First-principles data

NbNiAl2 (P4/mmm), Si substituting for Al, 1 in 16 by DFT (PBEsol) -> substitutional energy 0.1 eV
La3As2S (P-3m1, No. 164) by r2SCAN+SOC -> density of states within about 0.2 eV of the Fermi energy 0.324 states/eV per atom
Ta5V5Si6 (Amm2, No. 38), neutral interstitial nitrogen atom (N_i), simulation box of 32 atoms by HISS -> density of states within about 0.4 eV of the Fermi energy 0.398 states/eV per atom
ScSbSe3 (R3m, No. 160), 2D slab, 1 ML by hybrid DFT (HSE06) -> theoretical E_gap 1.6 eV
Ti3Zn2N (P4_132, No. 213), (0 0 1) surface, film 10.1 angstroms in thickness by DFT (PBEsol) -> density of states within about 0.2 eV of the Fermi energy 1.058 states/eV per atom
ordered La7In0.5Al0.5 (P4/mmm, No. 123), neutral interstitial oxygen atom (O_i), simulation box of 32 atoms by SOGGA -> density of states within about 0.4 eV of the Fermi energy 1.367 states/eV per atom
Nb3V2CN4 (P3m1, No. 156), neutral nitrogen vacancy (Vac_N) (site 2 of 4), vs. pure elements, 40 atoms/cell by DFT (PBEsol) -> E_f 4.0 eV
Y2VIr3 (R-3m) by DFT (PBEsol) -> density of states within about 0.4 eV of the Fermi energy 0.604 states/eV per atom
MgIn2SnO6 (R3) by DFT (r2SCAN) -> polycrystalline shear modulus in the Voigt-Reuss-Hill approximation 77.19 GPa, Hill Young's modulus EH 200.2 GPa, single-crystal elastic constant C11 297.1 GPa, single-crystal elastic constant C12 138.1 GPa, single-crystal elastic constant C13 98.80 GPa, single-crystal elastic constant C33 231.7 GPa
TaNi3 (P6_3/mmc, No. 194), neutral antisite tantalum on the nickel sublattice (Ta_Ni), simulation box of 24 atoms by DFT (r2SCAN) -> average outward breathing displacement of the defect's nearest neighbours 0.062 Å, maximum host-atom displacement 0.173 Å
TaMo2CN2 (P-6m2, No. 187) by GAM -> density of states within about 0.2 eV of the Fermi energy 0.339 states/eV per atom
ScInAlN3 (P3m1), Zn substituting for In (site 1 of 2), 1 in 6 by DFT (r2SCAN) -> theoretical largest spacing between adjacent energy levels near the Fermi level 1.394 eV, theoretical E_LUMO − E_HOMO 0.000 eV
TiWSi (Pnma), (001) surface, 8.0 Å film by TM -> workfunction 4.6 eV
Li2AgI3 (Cmc2_1, No. 36) by DFT (PBEsol) -> total (electronic + ionic) dielectric constant 5
Ta5NbC6 (P-3m1, No. 164), neutral carbon vacancy (V_C) (site 2 of 3), simulation box of 48 atoms by optB88-vdW -> density of states within about 0.4 eV of the Fermi energy 0.335 states/eV per atom
ordered Ta0.5Nb0.5C (P-1, No. 2) by DFT (r2SCAN) -> density of states within about 0.4 eV of the Fermi energy 0.329 states/eV per atom
Zr4CoPd (P4/mcc), (101) surface, 8.3 Å film by hybrid DFT (HSE06) -> workfunction 3.4 eV
TaAuAg (P4/nmm) by PET-MAD-S 1.6 (machine-learned potential) -> lowest optical-branch frequency at the BZ center (negative for an imaginary mode) 38.01 cm^-1
Co2BiO6 (P-31m, No. 162) by hybrid DFT (HSE06) -> density of states within about 0.2 eV of the Fermi energy 0.226 states/eV per atom, electron spin polarization in an energy window around EF -93.24 %, maximum local spin moment 0.308 μ_B
chalcostibite CuSbS2, platinum-for-antimony substitution (Pt_Sb), substitution level 1/8 by optB88-vdW -> theoretical E_LUMO − E_HOMO 0.000 eV
Ba2CaSeO6 (Fm-3m, No. 225) by HISS+SOC -> theoretical E_gap 5.4 eV
CeAg2In (Fm-3m, No. 225) by MVS -> magnetic moment per atom 0.3 Bohr magnetons per atom
AgCu6 (R-3, No. 148), (11-20) surface, film 6.8 angstroms in thickness by hybrid DFT (HSE06) -> theoretical E_gap 0.0 eV
Hf5In (P4/mmm), Zr substituting for Hf (site 3 of 3), 1 in 20 by DFT (PBEsol) -> density of states within about 0.4 eV of the Fermi energy 1.068 states/eV per atom